When LaSi$_2$TaO$_8$ (space group I$\bar{4}$, tetragonal) is calculated with MACE-MPA-0 (machine-learned potential), the mean atomic volume is 11.0 Å3/atom.